Simulation summary

With DFT-r2SCAN, we obtain for the (01-15) surface of YZrCu2As3 [R3m] a surface formation energy of 0.65 J m⁻².
With r2SCAN+rVV10, we obtain for a (100) slab of Cu3BSe3 [Pnma] a surface formation energy of 0.49 J m⁻².
Calculations on a (20-21) slab of LuInZr2N2 [P63/mmc] with DFT-r2SCAN yield a surface formation energy of 1.56 J m⁻².
With DFT-r2SCAN, we obtain for a (101) slab of LaMnTi2O6 [P42/nmc] a surface formation energy of 1.31 J m⁻².
Calculations on a (100) slab of Ge3Mo2O9 [P-1] with r2SCAN+U yield a surface formation energy of 1.31 J m⁻².
With DFT-r2SCAN, we obtain for a (11-21) slab of NiCuBi2 [P-3m1] (no spin) a surface formation energy of 0.72 J m⁻².
Calculations on a (021) slab of SrY2Al2Ge2Te3 [Cm] with r2SCAN+rVV10 yield a surface formation energy of 0.76 J m⁻².
With DFT-r2SCAN, we obtain for the (110) surface of BeGaAlSiN4 [Pc] (remark: may be polar) a surface formation energy of 2.19 J m⁻².
Calculations on the (321) surface of Zr3Ni6Be2 [Im-3m] (no spin) with DFT-r2SCAN yield a surface formation energy of 2.38 J m⁻².
Calculations on a (131) slab of LaSc2O4 [Cmcm] with DFT-r2SCAN yield a surface formation energy of 1.08 J m⁻².
With r2SCAN+U+rVV10, we obtain for the (111) surface of CuVMoO6 [P-1] a surface formation energy of 0.75 J m⁻².
Calculations on a (211) slab of YAg8Al4 [I4/mmm] with DFT-r2SCAN yield a surface formation energy of 1.22 J m⁻².